First-principles data

## SrPt2AlSi (I-4m2, #119)
r2SCAN meta-GGA results
interband imaginary permittivity ε″ at 0.5 eV: 56
interband imaginary permittivity ε″ at 0.75 eV: 41
interband imaginary permittivity ε″ at 1 eV: 24
interband imaginary permittivity ε″ at 1.25 eV: 22
interband imaginary permittivity ε″ at 1.5 eV: 28
interband imaginary permittivity ε″ at 2 eV: 13

## Ba2MgMo4(P2O7)4 (P1, #1)
r²SCAN+U results
volume: 14.0 Å3/atom

## Sc2AlVO6 (R3)
r²SCAN+U results
dNN(Al–O): 1.88 Å
dNN(V–O): 1.98 Å
dNN(Sc–O): 2.04 Å

## CdInSbTe (R3m)
r²SCAN+rVV10 shifted to the HSE06 gap results
long-wavelength refractive index: 3.20
electronic part of the relative permittivity (εel): 10.2
real part of the complex refractive index at 589 nm: 3.62
Δn(λ → ∞): 0.105
refractive-index anisotropy at 589 nm: 0.188
photon energy hν at the 1 per micron onset of direct absorption: 0.90 eV

## Ti2VPt (Ama2, #40)
r2SCAN meta-GGA results
magnitude of the spin contribution to the vanadium magnetic moment in the presence of SOC: 1.00 Bohr magnetons

## YOsGeSi (P2_1/m, #11)
r2SCAN meta-GGA results
average interband contribution to Im(ε) in the 800–2500 nm range: 15

## Fr2KYbF6 (Fm-3m, #225)
r2SCAN meta-GGA results
formation energy: -3.45 eV atom⁻¹

## Rb2B2S5 (Pnma, #62)
r²SCAN+rVV10 results
energy above the hull (EAH): 14 meV/atom
cohesive energy: 4.21 eV atom⁻¹
mass per unit volume: 2.44 g/cm³